Calculated properties

- clean In2O3(111) surface of the bixbyite phase, ligand transfer O* + NbF5 → O-NbF4* + F*, which hands F to a top In atom (originally bonded to 5 O), simulation cell with a 1.78 nm² cross-section parallel to the surface: r2SCAN+rVV10 (remark: not checked against measurements; a halogen has also taken the site of a surface O; includes a rearrangement of the surface) reaction energy relative to the separated reactants -2.11 eV
- α-cristobalite SiO2(101) with a single-silanol density of 4.9 nm⁻², reaction O-H* + O-Zr(NMe2)3* → (O)2Zr(NMe2)2* + HNMe2 (later ligand exchange; following O-H* + Zr(NMe2)4 → O-Zr(NMe2)3* + HNMe2; the grafted Zr is bonded to one O and one OH of the surface), calculated in a cell of 1.63 square nanometers: r2SCAN+rVV10 (remark: the starting surface has a lower form) energy of the slab's highest occupied state with respect to vacuum after reaction and desorption of any gaseous byproduct -5.48 eV, slab LUMO energy relative to vacuum after the reaction step (any gaseous product removed) -1.69 eV, change in outward dipole moment per cell from the pre-reaction to the post-reaction surface (any gaseous product removed) 0.19 e Å
- Si3N4 (amorphous, surface NH2: 4.3 nm⁻², surface NH: 4.3 nm⁻²), etch step (*N)3Si(NH2) + HF(g) → (*N)3SiF + NH3(g) (HF replacing NH2, with a neighbouring group of the surface as the proton's relay), Si site, reactant r(Si-N) = 1.72, 1.75, 1.77, 1.77 Å, rupture of the 1.72 Å bond, A_cell = 1.16 nm²: HSE06-D3(BJ)//r2SCAN+rVV10 (remark: not checked against measurements; one patch of a glass that a learned potential made; one site of one small amorphous model; the surface is metastable, as it has a lower form) energy change on adsorption of the intact reactant (negative if bound) -0.94 eV
- adsorbed NH2NH on chd-precovered (1.2 nm⁻²) Ru(10-15), 1.69 nm² cell, chd: 1,3-cyclohexadiene: rev-vdW-DF2 shortest adsorbate-to-substrate N–Ru bond distance 2.12 Å, intra-adsorbate N–H bond length 1.03 Å, intramolecular N–N bond length of the adsorbed species 1.46 Å
- dissociation of adsorbed (CH3)2NNH2 into adsorbed CH3N(CH2)NH2 and H on I-precovered Mo(110) (5.3 I atoms per nm²), 1.12 nm² of surface per periodic cell: harmonic transition-state theory on optB88-vdW//rev-vdW-DF2 (remark: the same calculation in rev-vdW-DF2 missed its lab check on clean surfaces' barriers; the barrier may be too high, as the path starts above the reactants' lowest state; may be too fast, as any rise to the separated fragments isn't counted) log10(k_f/s⁻¹) at 200 °C 3.2, log10(k_f/s⁻¹) at 300 °C 4.7, log10(k_f/s⁻¹) at 400 °C 5.8
- β-PbF2 (111) facet, ligand transfer F* + Si(CH3)4 → CH3* + SiF(CH3)3, which hands CH3 to a top Pb atom (originally bonded to 7 F), simulation cell with a 1.35 nm² cross-section parallel to the surface: r2SCAN+rVV10 (remark: not checked against measurements) energy of adsorption before the reaction step (negative if bound) -0.43 eV, ΔE (separated reactants → separated products, most stable surface structure found) 0.60 eV
- C-type yttrium sesquioxide, complex of Ca at the Y position and a vacant O site, charge +1, on the Y site with 6 O at 2.28 Å, atom: O with 3 Y at 2.24 to 2.29 Å and 1 Ca at 2.33 Å, 2.3 Å from the defect: r2SCAN ΔSCF (remark: such values missed their lab check) ΔE_B(O 1s) relative to the perfect crystal 0.21 eV, O 1s BE shift due to initial-state effects, relative to the perfect lattice 0.25 eV, final-state term of the O 1s CLS (referenced to the defect-free bulk) -0.04 eV
- a-InGaZnO4 surface at a coverage of 6.9 OH/nm², band of the W-F stretch of F bonded to W (the higher in wavenumber of 2 such; one mode per cell) at the reacting site before the step O-H* + O-WF5* → (O)2WF4* + HF (earlier: WF6 binds at O-H and loses F as HF), cell covering 1.2 square nanometres: rev-vdW-DF2 (remark: not checked against measurements; one small patch, and a learned potential made the glass) per-cell infrared absorption intensity for light polarized normal to the surface 9.6 km/mol
- BAs (F-43m) with Be on 6.25% of the B sites (2.3×10²¹ cm⁻³), periodic array of neutral dopants, at the undoped r2SCAN lattice, no spin-orbit coupling: HSE06 on r2SCAN geometries (remark: this method missed its lab check) computed energy gap change of the dopant-free host with an equal number of holes in a homogeneous neutralizing background -0.035 eV, hole effective mass from the plasma frequency (undoped host in jellium, same p) 0.374 m₀, unscreened plasma frequency ħω_p (undoped host, same hole density, compensating jellium) 2.90 eV
- transition state for diffusion of O into the TiN(100) surface, 5.6×10¹⁴ O atoms/cm² adlayer (4 per cell), weakest-bound atom, others on the surface, between most stable sites at ≤ 2.15 Å and 2.15–4.3 Å depth: rev-vdW-DF2 (remark: the saddle leads to a state with a displaced host atom) frequency ν of the softer of the two O vibrations perpendicular to the diffusion path, host held fixed 305 cm⁻¹, upper transverse-mode frequency of oxygen in the rigid-lattice approximation 567 cm⁻¹
- silyl-transfer reaction GaF3 + Si2Cl6 → Ga(SiCl3)F2 + SiCl3F in the gas phase: ωB97M-V//ωB97X-D3(BJ) (remark: not checked against measurements) molar reaction enthalpy Δ_rH at T = 298 K -100.7 kJ/mol, Δ_rG(100 °C, 1 bar) -107.9 kJ/mol, Δ_rG(200 °C, 1 bar) -109.9 kJ/mol, Δ_rG(300 °C, 1 bar) -112.1 kJ/mol, Δ_rG(400 °C, 1 bar) -114.2 kJ/mol
- ordered Hf0.5Zr0.5O2 (No. 7), complex of Sc at the Hf position and Si at the Hf position, polar o-phase, (001) planes stacked Hf/Zr/Hf/Zr, q = 0, spin state S = 1/2, local symmetry ~C1: r2SCAN on HSE06 geometries (remark: a lower, rearranged state exists) sum of Hf atomic spin populations 0.00 electrons, sum of O atomic spin populations 1.02 electrons, sum of Sc atomic spin populations 0.00 electrons, sum of Si atomic spin populations -0.01 electrons, sum of Zr atomic spin populations -0.01 electrons
- a Si dangling bond (backed by three C) near the interface of SiO2 on 4H-SiC(11-20), 0.8 Å into the 4H-SiC from interface 1, total charge +1, reaction: Si-H + H in a bond of the channel → bare Si + H2: r2SCAN (remark: one path at one site in one model; the bonds that change differ from those named; the H2 is bound to the site; may include a change elsewhere in the stack; the same calculation in HSE06 missed its lab check) ΔE‡ (forward) 1.06 eV, back-reaction barrier, E_b,rev 0.78 eV, E_FS − E_IS 0.28 eV
- m-zirconium(IV) oxide, complex of Ca at the Zr position and Ta at the Zr position, charge -1, atom: Ca with 7 O at 2.22 to 2.40 Å, part of the defect: HSE06 ΔSCF on r2SCAN geometries (remark: such values missed their lab check, which had only other elements) Ca 2p core-level binding energy shift relative to substitutional Ca on the Zr site in charge state -2 0.28 eV
- amorphous indium gallium zinc oxide with an atomic ratio of In:Ga:Zn = 2:1:2, O atom (bonded to 1 In, 1 Ga and 1 Zn at 1.86 to 2.14 Å), pristine structure from quench run 5: HSE06 on r2SCAN geometries (remark: such values missed their lab check; a learned potential made the glass) nuclear quadrupole coupling constant C_Q of ¹⁷O 5.43 MHz
- amorphous indium-zinc oxide (5:1 In:Zn), O atom (bonded to 4 In; 2.98 Å from the defect) at interstitial H (charge -1; as a hydroxyl; nearest metals Zn at 2.4 Å, In at 2.6 Å, In at 2.9 Å, In at 3.0 Å and In at 3.0 Å): r2SCAN (remark: not checked against measurements; a learned potential made the glass; the structure isn't a minimum in HSE06; it may ionize in a larger cell; metals trap two of the electrons, and in HSE06 such forms are almost never as stable as charge +1; includes a lasting rearrangement of the glass; without the cell's charged background, about 0.2 eV higher per unit of positive charge; with the core hole its sign may differ) initial-state ΔBE(O 1s) vs. the O mean in the defect-free film -0.15 eV, initial-state ΔBE(O 1s) vs. the same atom without the defect -0.05 eV
- wurtzite gallium mononitride (No. 186), complex of Mn at the Ga position and a vacant N site, charge -1, spin 2, about C1 symmetry, nucleus: Ga with 3 N at 1.97 to 2.02 Å, 2.76 Å from the atom with the most spin: HSE06 (remark: may be spin-contaminated) e²qQ/h for ⁶⁹Ga 13.5 MHz, EFG asymmetry parameter η 0.52, local spin population from Voronoi analysis -0.217 electrons, net s-electron spin within the atom's projector augmented-wave sphere -0.083 electrons, integrated p spin density inside the atomic PAW sphere -0.081 electrons
- a single Pt adatom on Cu(110) under 1.5% of biaxial tension: PBEsol (remark: the same calculation in r2SCAN+rVV10 missed its lab check on metal adatoms) adsorption energy relative to the free atom (negative = bound) -6.038 eV
- P on In's site near the interface of Al2O3 on In-terminated InP(001), 3.0 Å into the InP from interface 1, the upper cation-terminated (001) face of InP against Al2O3, at a site bonded to 4 P: HSE06 (remark: one site in one model; this method missed its lab check) isotropic P-31 hyperfine parameter of the atom with the largest spin population, charge +1 841.6 MHz
- GaN (space group P63mc) doped with 2.7×10²¹ cm⁻³ As (6.25% of the N sublattice), neutral dopants in a periodic supercell, undoped r2SCAN lattice parameters, without SOC: HSE06 on r2SCAN geometries (remark: not checked against measurements) free-carrier-to-dopant ratio n_free/N_dop (carriers in host bands) 0.00, computed energy gap of the pure host crystal 3.199 eV, computed lowest unoccupied minus highest occupied band energy in the doped supercell over the k-point set 1.911 eV
- a free-standing (100) film of 6 cation layers cut from θ (C2/m) Al2O3, indexed on a 11.8 × 2.9 × 5.6 Å cell, 2×1 cell, with 1 × (O replaced by 2 Cl) on each face per 33 Å² cell: r2SCAN+rVV10 (remark: not checked against measurements) cation layer 1–2 spacing change vs. bulk (layer 1 at surface, avg. of both sides) 2.1 %, cation layer 2–3 spacing change vs. bulk (layer 1 at surface, avg. of both sides) -0.1 %, cation layer 3–4 spacing change vs. bulk (layer 1 at surface, avg. of both sides) 0.0 %
- monoclinic HfO2 (P21/c), N on O's site next to Sn on Hf's site, charge 0, spin 1/2, on the O site with 3 Hf at a mean 2.08 Å, about C1 symmetry, nucleus: Sn with 5 O at 2.03 to 2.15 Å and 1 N at 2.06 Å, part of the defect, 2.06 Å from the atom with the most spin: HSE06 (remark: this charge is never the stable one; the isotropic part lacks core polarization) Fermi contact term of the ¹¹⁹Sn hyperfine interaction 482 MHz, anisotropic ¹¹⁹Sn hyperfine coupling constant b (A∥ = a + 2b) 10.2 MHz
- Ga vacancy (V_Ga) near the Al2O3/Ga-terminated GaAs(001) interface, 6.1 Å into the GaAs from interface 1, the upper cation-terminated (001) face of GaAs against Al2O3, site bonded to 4 As: HSE06 (remark: one site in one model; not converged with the cell's size; a broken-symmetry spin state; this method missed its lab check) effective Hubbard correlation energy U of the defect at charge -2 0.43 eV
- the reaction CH3NC(CH3)NCH* → CH3CNCH* + CH3N* on Co/Si-terminated CoSi2(110): r2SCAN+rVV10//rev-vdW-DF2 (remark: not checked against measurements) reaction energy relative to isolated adsorbed species, without coadsorbate interactions -0.44 eV
- amorphous indium gallium zinc oxide with an atomic ratio of In:Ga:Zn = 1:2:1, O atom (bonded to 1 In, 1 Ga and 1 Zn; to 2 In, 1 Ga and 1 Zn without the defect; 3.02 Å from the defect) at interstitial H (charge -1; as a hydroxyl; nearest metals Zn at 2.3 Å, Zn at 2.4 Å, Zn at 2.6 Å, Ga at 2.8 Å and Ga at 3.5 Å): LAK on r2SCAN geometries (remark: such values missed their lab check; a learned potential made the glass; metals trap two of the electrons, and in HSE06 such forms are almost never as stable as charge +1; includes a lasting rearrangement of the glass) nuclear quadrupole coupling constant C_Q of ¹⁷O 4.36 MHz
- CHCHCCH adsorbed on Al-terminated NiAl(100): optB88-vdW//rev-vdW-DF2 (remark: the same calculation in rev-vdW-DF2 missed its lab check) formation energy (reference species: CH4(g), H2(g)) 3.49 eV
- the aqueous cleavage of the Si-Ge bond of Si(OH)3-Ge(SiH3)3 (a cluster model of SiGe) by water, 3 further explicit waters, in pure water, associative path: LC-ωPBE-D3(BJ)/SMD//B3LYP-D4 (remark: this method missed its lab check; in ωB97M-V/SMD it lies below a neighboring minimum, so is no barrier from that side) G(TS1) − G(separated reactants) for Si–O formation at 25 °C 59.4 kJ/mol, free energy of the H-transfer transition state TS3 relative to the isolated reactants at 25 °C 42.9 kJ/mol
- CO adsorbed on Si-terminated NiSi2(111) precovered with 15.6 Ni per nm², 1.15 nm² cell: rev-vdW-DF2 (remark: this method missed its lab check on clean surfaces) E_ad (negative = bound) -1.65 eV, weakening of adsorption relative to the clean surface (positive if weaker) -1.39 eV
- an O vacancy with added H near the interface of SiO2 on Si(001), 0.5 Å into the amorphous SiO2 from interface 1: HSE06 (remark: one site in one model; the passivant doesn't stay bonded at the defect; its rebonding leaves an atom further out short of a bond) net spin polarization N↑ − N↓ in charge state +3 0.00 μ_B, d(H–O), shortest bond of the H atom, q = +3 0.986 Å, q_IAO(H), charge state +3 0.42 e
- the gas-phase dissociative ionization e⁻ + SeMePh → SePh + CH3⁺ + 2 e⁻: r2SCAN-D4//ωB97X-D3(BJ) (remark: not checked against measurements) thermochemical threshold at 0 K 12.46 eV
- adsorbate-free β-Ga2O3(010), C atom (in C2H6N; bonded to 3 H and N; one of 2 alike) of the adsorbed product of the step Hf(NMe2)4 → Hf(NMe2)3* + NMe2*, surface coverage 0.73 nm⁻²: r2SCAN+rVV10 (remark: the surface is metastable, as it has a lower form; the product may have lower forms) smallest bond length d(C–H) 1.09 Å, distance from C to its farthest bonded H neighbor 1.10 Å, bond length d(C-N) 1.48 Å, height above the topmost non-hydrogen atom of the adsorbate-free surface 2.2 Å
- amorphous In-Ga-Zn oxide (In:Ga:Zn = 1:3:6), Ga atom (bonded to 4 O; 3.51 Å from the defect) at an O vacancy holding one H (charge +1; as H on metal; the missing O was bonded to 1 Ga and 3 Zn; nearest metals Zn at 1.6 Å, Ga at 2.3 Å, Zn at 2.5 Å, Ga at 3.0 Å and Zn at 3.2 Å): r2SCAN (remark: such values missed their lab check; a learned potential made the glass) C_Q(⁷¹Ga) -17.2 MHz, EFG asymmetry parameter η 0.14